La6AgIn5 (Cmmm), (100) surface, 8.2 Å film; vdW-DF; electronic density of states near the Fermi level (within about 0.2 eV) 1.392 states/eV per atom
BaMg2InGa (I4mm, No. 107); GGA-PBEsol; electronic density of states near the Fermi level (within about 0.4 eV) 0.525 states/eV per atom
Mg2Rh2Al (P4/mbm, No. 127), neutral Vac(Mg) defect, 40 atoms per supercell, pure elements as reference; HSE (remark: doubtful: it includes the strain energy of another functional's geometry); formation enthalpy 2.58 eV
Pt7Al (Fm-3m, No. 225), Hg(Al) defect, site fraction 1/4; r²SCAN; electronic density of states near the Fermi level (within about 0.4 eV) 0.947 states/eV per atom
TaWSSe3 (P-3m1, No. 164); MS-PBEl; electronic density of states near the Fermi level (within about 0.4 eV) 0.328 states/eV per atom
Co2Al5 (P63/mmc, No. 194), Ru(Al) defect (next to 6 Al and 6 Co), site fraction 1/20; MACE-MPA-0 (machine-learned potential); substitutional energy 0.45 eV
LaZrSbO6 (P312, No. 149), N(O) defect, doped with 16.7% nitrogen; TASK; net spin magnetic moment per cell 0.999 μB; highest spin moment of any atom 0.642 μB
SbAsSSe2 (Cm); r2SCAN+D3(BJ); calculated bandgap energy 0.52 eV
ZrTa2C3 (I4/mmm, No. 139), (001) slab, film thickness 13.5 Å; r²SCAN; average distance from each atom to its closest neighbor 2.198 Å; z_max − z_min of the slab's atomic positions 11.46 Å; smallest interatomic separation 2.096 Å
Pd2Cu7 (P-31m); MEAM (force field); lowest zone-center optical phonon frequency (negative if imaginary) 97.11 1/cm
TiSiO4 (P-421m, No. 113); GGA-PBEsol; calculated bandgap energy 1.58 eV
CoCu2 (P-6m2, No. 187); r²SCAN; cell volume per atom 11.3 Å³ per atom